Computed values

F-43m InAs containing 5.6×10²⁰ cm⁻³ of Zr_In defects (3.12% of In sites) (periodic array of neutral dopants, at the undoped r2SCAN+rVV10 lattice, site symmetry 222, no spin-orbit coupling) was studied in r2SCAN meta-GGA (remark: not checked against measurements; another form is close in energy, and other methods may prefer it; dopant states pin the Fermi level, so the carrier count is an estimate), where its mean energy of the second-lowest majority-spin Zr d level in the conduction band (above the valence band edge) equals 1.47 eV, its bottom of the second-lowest majority-spin Zr d level in the conduction band (above the valence band edge) equals 1.42 eV, its top of the second-lowest majority-spin Zr d level in the conduction band (above the valence band edge) equals 1.55 eV, its filling of the second-lowest majority-spin Zr d level in the conduction band equals 0.0 % and its share on Zr of the second-lowest majority-spin Zr d level in the conduction band equals 59 %.